Q: What does DFT-PBE give for zincblende indium(III) arsenide?
A: The net magnetic moment is 0.00 μB/atom.

Task: estimate the DFT-r2SCAN result for GaSbO4 (gallium antimonate) (Cmmm).
Answer: net magnetic moment 0.00 μB/atom

Task: estimate the r²SCAN+rVV10 result for Nb4O5Cl8 (P2).
Answer: net magnetic moment 0.00 μB/atom

Q: What does DFT-r2SCAN give for Hg2Os2O7 pyrochlore?
A: The net magnetic moment is 0.00 μB/atom.

Q: What does DFT-PBE give for the barium iridium nitride Ba3IrN3 (P63/m)?
A: The net magnetic moment is 0.00 μB/atom.

Q: What does r²SCAN+rVV10 give for PdSe2I2Br4 (P-1)?
A: The net magnetic moment is 0.00 μB/atom.

Q: What does DFT-HSE06 give for the lanthanum europium iron oxide LaEuFe2O6 (Pmn21)?
A: The net magnetic moment is 0.60 μB/atom.

Task: estimate the r²SCAN+U+rVV10 result for CsFeSiO4 (P63).
Answer: net magnetic moment 0.00 μB/atom

Task: estimate the DFT-PBE result for TiCl3 (titanium(III) chloride) (P6322).
Answer: net magnetic moment 0.25 μB/atom

Q: What does DFT-r2SCAN give for CoGa4 (I4/mmm)?
A: The net magnetic moment is 0.00 μB/atom.

Task: estimate the r²SCAN+U+rVV10 result for Cs6Fe2Cl7F5 (P4/mmm).
Answer: net magnetic moment 0.00 μB/atom

Q: What does DFT-PBE give for V3Pt (Pm-3m)?
A: The net magnetic moment is 0.00 μB/atom.

Task: estimate the r²SCAN+U result for Fe2OCl4 (P-1).
Answer: net magnetic moment 0.00 μB/atom

Q: What does r²SCAN+U give for the sodium calcium chromium fluoride NaCaCrF6 (P6322) (remark: the magnetic order is undecided)?
A: The net magnetic moment is 0.33 μB/atom.

Q: What does r²SCAN+U+rVV10 give for MnO2 (manganese dioxide) (Pbcn)?
A: The net magnetic moment is 0.00 μB/atom.

Q: What does r²SCAN+rVV10 give for AcSe (P63/mmc)?
A: The net magnetic moment is 0.00 μB/atom.

Task: estimate the DFT-PBE result for the potassium sodium copper oxide K2NaCuO2 (P42/mnm).
Answer: net magnetic moment 0.00 μB/atom

Q: What does DFT-r2SCAN give for the K-Au-Tl compound K2Au3Tl (P63/mmc)?
A: The net magnetic moment is 0.00 μB/atom.

Task: estimate the r²SCAN+rVV10 result for GaOCl (gallium oxychloride) (Cmcm).
Answer: net magnetic moment 0.00 μB/atom

Q: What does DFT-PBE give for CsCu3O2 (P-3m1)?
A: The net magnetic moment is 0.00 μB/atom.

Task: estimate the r²SCAN+rVV10 result for the potassium thallium vanadium oxide KTl2VO4 (P-1).
Answer: net magnetic moment 0.00 μB/atom

Q: What does r²SCAN+rVV10 give for NaHg2O2Br (C2/c)?
A: The net magnetic moment is 0.00 μB/atom.

Q: What does DFT-r2SCAN give for the europium tantalum niobium oxide EuTa2NbO6 (Immm)?
A: The net magnetic moment is 0.70 μB/atom.

Q: What does r²SCAN+U give for Sr2CrO4Cl (Pbcm) (remark: the magnetic order is undecided)?
A: The net magnetic moment is 0.12 μB/atom.

Q: What does DFT-r2SCAN give for the lithium tantalum tungsten oxide LiTaWO6 (Immm)?
A: The net magnetic moment is 0.00 μB/atom.

Q: What does DFT-r2SCAN give for the La-Sc-Ga compound La2ScGa3 (P63/mmc)?
A: The net magnetic moment is 0.00 μB/atom.

Q: What does r²SCAN+rVV10 give for the lithium platinum iodide Li2PtI6 (R-3)?
A: The net magnetic moment is 0.00 μB/atom.

Q: What does r²SCAN+rVV10 give for tulameenite (FePt2Cu)?
A: The net magnetic moment is 0.00 μB/atom.

Q: What does r²SCAN+D4 give for MoSeS (molybdenum sulfide selenide) (P-3m1)?
A: The net magnetic moment is 0.00 μB/atom.

Task: estimate the DFT-r2SCAN result for the thorium niobium oxide Th2NbO5 (I4/m).
Answer: net magnetic moment 0.00 μB/atom

Task: estimate the r²SCAN+rVV10 result for Cu2GeTe2Se (Cc).
Answer: net magnetic moment 0.00 μB/atom

Q: What does DFT-r2SCAN give for the Hf-Fe-Pt compound Hf2FePt (Fm-3m) (remark: the magnetic order is undecided)?
A: The net magnetic moment is 0.00 μB/atom.